amorphous Ga-Zn-O with Ga:Zn = 1:5, O atom (bonded to 3 Ga; 2.80 Å from the defect) at an O vacancy holding two H (charge +2; as one H on metal and a hydroxyl; the missing O was bonded to 2 Ga and 1 Zn; nearest metals Ga at 1.7 Å, Zn at 2.0 Å, Ga at 2.9 Å, Zn at 3.0 Å and Ga at 3.3 Å)
functional: DFT (r2SCAN)
remark: not checked against measurements; a learned potential made the glass; without the cell's charged background, about 0.2 eV higher per unit of positive charge; with the core hole its sign may differ
ΔEB(O 1s, initial state) with respect to the pristine-film O average: 0.93 eV
initial-state O 1s core-level binding energy shift relative to the same atom in the defect-free structure: 0.60 eV

4H-silicon carbide (space group P63mc, No. 186), platinum in an interstitial position, 4H polytype, charge 0, atom: Si with 3 C at 1.79 to 2.05 Å and 1 Pt at 2.13 Å, 2.1 Å from the defect
functional: HSE06 ΔSCF on r2SCAN geometries
remark: such values missed their lab check; the frozen core may make Si's shifts 10 to 20% too large
Si 2p BE shift referenced to the same crystallographic site in the pristine host: -0.19 eV
ΔEB(Si 2p) relative to the perfect-crystal Si site average: -0.21 eV

HCHO* → CH2* + O* step on an Rh(111) slab with 2.5 Me-amd per nm² already adsorbed, 1.57 nm² cell, Me-amd: N,N'-dimethylacetamidinate
functional: optB88-vdW//rev-vdW-DF2
remark: the same calculation in rev-vdW-DF2 missed its lab check on clean surfaces' barriers; the clean surface's cell may differ in width
coverage-induced shift of the transition-state energy from its clean-surface value, both relative to the gas phase: -0.05 eV

V_O defect in the interface region of Al2O3 on Al0.25Ga0.75N(0001), 0.8 Å into the amorphous Al2O3 from interface 1, the Ga face, (0001), of Al0.25Ga0.75N against Al2O3, at a site bonded to 2 Al + 1 Ga
functional: hybrid DFT (HSE06)
remark: one site in one model; a lower structure may be missing; this method missed its lab check
ε(+2/0) − E_VBM, Al0.25Ga0.75N: 2.16 eV
(+2/0) charge transition level below the CBM of Al0.25Ga0.75N: 1.55 eV
+2/0 trap level above the valence band edge of amorphous Al2O3: 2.46 eV
(+2/0) charge transition level below the CBM of amorphous Al2O3: 2.98 eV